[r²SCAN] InOF (indium oxyfluoride) [P42/m, tetragonal]: ΔEf = -2.25 eV/atom